DFT results

Ni4Cu4Zn (I4/mmm) by r2SCAN => mean net atomic charge of Ni from Bader analysis -0.06 e, mean net atomic charge of Cu from Bader analysis -0.01 e, mean net atomic charge of Zn from Bader analysis 0.28 e
CsNi2S3 (P-3m1, trigonal) by r2SCAN => mean net atomic charge of Cs from Bader analysis 0.81 e, mean net atomic charge of Ni from Bader analysis 0.58 e, mean net atomic charge of S from Bader analysis -0.65 e
Li4Ti3S8 (R-3m, rhombohedral) by r2SCAN => mean net atomic charge of Li from Bader analysis 0.89 e, mean net atomic charge of Ti from Bader analysis 1.90 e, mean net atomic charge of S from Bader analysis -1.16 e
Ag2HgI3Br (Cm, monoclinic) by r2SCAN+rVV10 => mean net atomic charge of Ag from Bader analysis 0.37 e, mean net atomic charge of Hg from Bader analysis 0.50 e, mean net atomic charge of I from Bader analysis -0.25 e, mean net atomic charge of Br from Bader analysis -0.47 e
copper(I) dicyanamide (Cmcm, orthorhombic) by r2SCAN+rVV10 => mean net atomic charge of Cu from Bader analysis 0.73 e, mean net atomic charge of C from Bader analysis 1.84 e, mean net atomic charge of N from Bader analysis -1.47 e
CaPd5Bi2 (Immm, orthorhombic) by r2SCAN => mean net atomic charge of Ca from Bader analysis 1.39 e, mean net atomic charge of Pd from Bader analysis -0.46 e, mean net atomic charge of Bi from Bader analysis 0.46 e
TiSn(PO4)2 (P21/m) by r2SCAN => mean net atomic charge of Ti from Bader analysis 2.39 e, mean net atomic charge of Sn from Bader analysis 1.57 e, mean net atomic charge of P from Bader analysis 3.87 e, mean net atomic charge of O from Bader analysis -1.46 e
Sc4CoPd3 (P4/mmm, tetragonal) by r2SCAN => mean net atomic charge of Sc from Bader analysis 1.55 e, mean net atomic charge of Co from Bader analysis -1.49 e, mean net atomic charge of Pd from Bader analysis -1.57 e
Cu2Ta3S6 (Cmc2_1, orthorhombic) by r2SCAN => mean net atomic charge of Cu from Bader analysis 0.55 e, mean net atomic charge of Ta from Bader analysis 1.68 e, mean net atomic charge of S from Bader analysis -1.02 e
ZnFeIrO6 (P-31c) by r2SCAN+U => mean net atomic charge of Zn from Bader analysis 1.47 e, mean net atomic charge of Fe from Bader analysis 1.96 e, mean net atomic charge of Ir from Bader analysis 2.28 e, mean net atomic charge of O from Bader analysis -0.95 e
UC10O2N2H10Cl4 (P-1, triclinic) by r2SCAN+rVV10 => mean net atomic charge of N from Bader analysis -1.35 e, mean net atomic charge of H from Bader analysis 0.23 e, mean net atomic charge of U from Bader analysis 2.88 e, mean net atomic charge of C from Bader analysis 0.21 e, mean net atomic charge of O from Bader analysis -0.92 e, mean net atomic charge of Cl from Bader analysis -0.68 e
Cu6I5Cl (P3m1, trigonal) by r2SCAN+rVV10 => mean net atomic charge of Cu from Bader analysis 0.39 e, mean net atomic charge of I from Bader analysis -0.34 e, mean net atomic charge of Cl from Bader analysis -0.62 e
Sr3Pr2UP6 (C2/m, monoclinic) by r2SCAN+rVV10 => mean net atomic charge of Sr from Bader analysis 1.43 e, mean net atomic charge of Pr from Bader analysis 1.74 e, mean net atomic charge of U from Bader analysis 1.85 e, mean net atomic charge of P from Bader analysis -1.60 e
Ca2Pt4Ga3Al (P-4m2) by r2SCAN => mean net atomic charge of Ca from Bader analysis 1.45 e, mean net atomic charge of Pt from Bader analysis -1.54 e, mean net atomic charge of Ga from Bader analysis 0.45 e, mean net atomic charge of Al from Bader analysis 1.90 e
Sc2Hf2Sn2C (I4/mmm, tetragonal) by r2SCAN => mean net atomic charge of Sc from Bader analysis 1.53 e, mean net atomic charge of Hf from Bader analysis 1.38 e, mean net atomic charge of Sn from Bader analysis -1.77 e, mean net atomic charge of C from Bader analysis -2.29 e
KNaTeBr6 (P312) by r2SCAN+rVV10 => mean net atomic charge of K from Bader analysis 0.86 e, mean net atomic charge of Na from Bader analysis 0.87 e, mean net atomic charge of Te from Bader analysis 1.47 e, mean net atomic charge of Br from Bader analysis -0.53 e
Sr2Ca3Ga4 (P21/c) by r2SCAN => mean net atomic charge of Sr from Bader analysis 1.31 e, mean net atomic charge of Ca from Bader analysis 1.31 e, mean net atomic charge of Ga from Bader analysis -1.64 e
Mg2Ga2Al (P4/mbm, tetragonal) by r2SCAN => mean net atomic charge of Mg from Bader analysis 1.55 e, mean net atomic charge of Ga from Bader analysis -1.86 e, mean net atomic charge of Al from Bader analysis 0.62 e
Nb2Co2Pd (P4/mbm, tetragonal) by r2SCAN => mean net atomic charge of Nb from Bader analysis 1.19 e, mean net atomic charge of Co from Bader analysis -0.82 e, mean net atomic charge of Pd from Bader analysis -0.73 e
NaAgGeF6 (P-31c, trigonal) by r2SCAN => mean net atomic charge of Na from Bader analysis 0.91 e, mean net atomic charge of Ag from Bader analysis 0.85 e, mean net atomic charge of Ge from Bader analysis 2.79 e, mean net atomic charge of F from Bader analysis -0.76 e
TiPtCu2Zn (P2_1/m, monoclinic) by r2SCAN => mean net atomic charge of Ti from Bader analysis 1.47 e, mean net atomic charge of Pt from Bader analysis -1.29 e, mean net atomic charge of Cu from Bader analysis -0.16 e, mean net atomic charge of Zn from Bader analysis 0.13 e
LaZrIr2Zn (I-4m2) by r2SCAN => mean net atomic charge of La from Bader analysis 1.57 e, mean net atomic charge of Zr from Bader analysis 1.56 e, mean net atomic charge of Ir from Bader analysis -1.60 e, mean net atomic charge of Zn from Bader analysis 0.07 e
CaLaAgS3 (Cmcm, orthorhombic) by r2SCAN => mean net atomic charge of Ag from Bader analysis 0.20 e, mean net atomic charge of Ca from Bader analysis 1.57 e, mean net atomic charge of La from Bader analysis 1.88 e, mean net atomic charge of S from Bader analysis -1.22 e
NiIr2InB (P4/mmm, tetragonal) by r2SCAN => mean net atomic charge of Ni from Bader analysis 0.19 e, mean net atomic charge of Ir from Bader analysis -0.57 e, mean net atomic charge of In from Bader analysis 0.99 e, mean net atomic charge of B from Bader analysis -0.05 e
ZrRhIrGa (I-4m2, tetragonal) by r2SCAN => mean net atomic charge of Zr from Bader analysis 1.75 e, mean net atomic charge of Rh from Bader analysis -0.79 e, mean net atomic charge of Ir from Bader analysis -1.35 e, mean net atomic charge of Ga from Bader analysis 0.39 e
thallium hexafluorosilicate (Fm-3m, cubic) by r2SCAN => mean net atomic charge of Tl from Bader analysis 0.92 e, mean net atomic charge of Si from Bader analysis 3.41 e, mean net atomic charge of F from Bader analysis -0.87 e
MgCu4Ge2 (R-3m, rhombohedral) by r2SCAN => mean net atomic charge of Mg from Bader analysis 1.63 e, mean net atomic charge of Cu from Bader analysis -0.04 e, mean net atomic charge of Ge from Bader analysis -0.74 e
FePd5Al2 (Pbam, orthorhombic) by r2SCAN => mean net atomic charge of Fe from Bader analysis 0.72 e, mean net atomic charge of Pd from Bader analysis -0.85 e, mean net atomic charge of Al from Bader analysis 1.78 e
Ir2HfGa (I4/mmm) by r2SCAN => mean net atomic charge of Ir from Bader analysis -1.19 e, mean net atomic charge of Hf from Bader analysis 1.83 e, mean net atomic charge of Ga from Bader analysis 0.55 e
Pd7In2Ga2 (P-1, triclinic) by r2SCAN => mean net atomic charge of Pd from Bader analysis -0.39 e, mean net atomic charge of In from Bader analysis 0.75 e, mean net atomic charge of Ga from Bader analysis 0.63 e
NaCeCuTe3 (Cmcm, orthorhombic) by r2SCAN+rVV10 => mean net atomic charge of Na from Bader analysis 0.87 e, mean net atomic charge of Ce from Bader analysis 1.66 e, mean net atomic charge of Cu from Bader analysis 0.14 e, mean net atomic charge of Te from Bader analysis -0.89 e
K3Cd4F12 (Im-3, cubic) by r2SCAN => mean net atomic charge of K from Bader analysis 0.91 e, mean net atomic charge of Cd from Bader analysis 1.56 e, mean net atomic charge of F from Bader analysis -0.75 e